Simulation summary

| Formula | System | Theory | Remark | Result |
|---|---|---|---|---|
| m-hafnium dioxide | defect pair of a N atom occupying an O lattice site and a Sn atom occupying a Hf lattice site, q = +2, S = 1/2, 3-fold coordinated O site with a mean Hf–O distance of 2.08 Å, approximate C1 symmetry | DFT-HSE06 | - | total spin-up minus spin-down population of the Hf atoms 0.01 electrons; total spin-up minus spin-down population of the N atoms 0.78 electrons; total spin-up minus spin-down population of the O atoms 0.21 electrons; total spin-up minus spin-down population of the Sn atoms 0.00 electrons |
| (101)-oriented alpha-cristobalite SiO<sub>2</sub> with 4.9 Q3 Si-OH surface sites per nm² | band of the bend of OH bonded to Si and Y (one mode per cell) at the reacting site before the step Y-O-H* + HfCl4 → Y-O-HfCl3* + HCl (earlier: YCp3 binds at O-H and loses Cp as CpH, then H2O replaces the grafted group's Cp with OH, releasing CpH (twice)), 1.6 nm² supercell | DFT-PBEsol | such values missed their lab check in r2SCAN+rVV10; one OH had gained or lost an atom beforehand, which the equation doesn't show | harmonic vibrational frequency 902 cm⁻¹ |